Simulation summary

CsSm2CuSe4 (Cmcm) by r2SCAN+rVV10 → Eb (hydrogenic donor) 60.3 meV, effective donor Bohr radius aD 8.3 Å, ε_static (point-charge screening) 14.5
BaCaSi (Pnma) by r2SCAN meta-GGA → Eb (hydrogenic donor) 5.7 meV, effective donor Bohr radius aD 42.4 Å, ε_static (point-charge screening) 29.7
MgBeTe2 (I-42d) by r2SCAN+rVV10 → Eb (hydrogenic donor) 84.5 meV, effective donor Bohr radius aD 10.6 Å, ε_static (point-charge screening) 8.1
CdBeO2 (I-42d) by r2SCAN meta-GGA → Eb (hydrogenic donor) 44.9 meV, effective donor Bohr radius aD 14.3 Å, ε_static (point-charge screening) 11.2
LiHg2InS4 (I-4) by r2SCAN meta-GGA → Eb (hydrogenic donor) 14.8 meV, effective donor Bohr radius aD 35.7 Å, ε_static (point-charge screening) 13.7
CdZn3Ga4Sb4Te4 (Cm) by r2SCAN+rVV10 → Eb (hydrogenic donor) 5.3 meV, effective donor Bohr radius aD 102.8 Å, ε_static (point-charge screening) 13.1
BaLaGa3O7 (Cmm2) by r2SCAN meta-GGA → Eb (hydrogenic donor) 57.63 meV, effective donor Bohr radius aD 10.9 Å, ε_static (point-charge screening) 11.6
HfGe4O10 (C2/m) by DFT (PBEsol) → Eb (hydrogenic donor) 28.8 meV, effective donor Bohr radius aD 16.4 Å, ε_static (point-charge screening) 15.1
LaWN3 (C2/c) by DFT-LDA → Eb (hydrogenic donor) 92.2 meV, effective donor Bohr radius aD 4.5 Å, ε_static (point-charge screening) 17.6
ordered ZnIn2Se3.75S0.25 (P3m1) by r2SCAN meta-GGA → Eb (hydrogenic donor) 8.5 meV, effective donor Bohr radius aD 64.0 Å, ε_static (point-charge screening) 13.2
ordered CaSe0.75S0.25 (Pm-3m) by r2SCAN+rVV10 → Eb (hydrogenic donor) 66.2 meV, effective donor Bohr radius aD 9.8 Å, ε_static (point-charge screening) 11.1
kesterite Cu2ZnGeS4 (I-4) by r2SCAN meta-GGA → Eb (hydrogenic donor) 24.6 meV, effective donor Bohr radius aD 28.2 Å, ε_static (point-charge screening) 10.4